Compound  Space group  Case  Method  Peak directionally averaged thermoelectric power factor for electrons, predicted by a model fit to full matrix elements [μW/(cm K²)]
argutite (germanium dioxide)  -  carriers: electrons  a model fitted to full electron-phonon transport (PBEsol, on bands fitted to HSE06's)  6.0
RbTlO2  R-3m, rhombohedral  carriers: electrons  a model fitted to full electron-phonon transport (PBEsol, on bands fitted to HSE06's)  3.4
CaCdGe2O6  R3, rhombohedral  carriers: electrons  a model fitted to full electron-phonon transport (PBEsol, on bands fitted to HSE06's)  3.9
Li3Zn2SbO6  C2/m  carriers: electrons  a model fitted to full electron-phonon transport (PBEsol, on bands fitted to HSE06's)  3.0
Mg3(BO3)2  Pnnm  carriers: electrons  a model fitted to full electron-phonon transport (PBEsol, on bands fitted to HSE06's)  3.9
CsKCdPb  P21/m, monoclinic  carriers: electrons  a model fitted to full electron-phonon transport (PBEsol, on bands fitted to HSE06's, with spin-orbit coupling)  12
Hg5As2I4  I-4, tetragonal  carriers: electrons  a model fitted to full electron-phonon transport (PBEsol, on bands fitted to HSE06's)  4.8
BeNH (beryllium imide)  P4/nmm, tetragonal  carriers: electrons  a model fitted to full electron-phonon transport (PBEsol, on bands fitted to HSE06's)  26
K2LiP  Cmcm, orthorhombic  -  a model fitted to full electron-phonon transport (PBEsol, on bands fitted to HSE06's)  3.1
ordered Cs0.5Rb0.5Au  Fm-3m, cubic  carriers: electrons  a model fitted to full electron-phonon transport (PBEsol, on bands fitted to HSE06's, with spin-orbit coupling)  13
Pb2TeI2  P3m1  carriers: electrons  a model fitted to full electron-phonon transport (PBEsol, on bands fitted to HSE06's, with spin-orbit coupling)  5.9